DFT results

In experiments on AlAs (zincblende, F-43m), the electron affinity is 3.51 eV (298 K). Calculations on a WZ AlAs(11-20) slab (10.0 Å film) with DFT (r2SCAN) yield a conduction band minimum below the vacuum level of 3.83 eV.

Calculations on InAl2Sb3 (space group Imm2) with HSE06@PBE yield a computed energy band gap of 1.44 eV.

Calculations on CsTlTiF6 (space group P3m1) with hybrid DFT (HSE06) (remark: doubtful: it includes the strain energy of another functional's geometry) yield an energy of mixing ΔE_mix (reference states: Tl2TiF6 and Cs2TiF6, both in space group P-3m1) of 1.027 meV per atom.

When CdS (P63mc) is measured, the electron affinity is 4.5 eV (n-type). Calculations on a zinc-blende CdS(110) slab (space group F-43m) (18.8 Å film) with DFT-PBE yield a conduction band minimum below the vacuum level of 4.66 eV.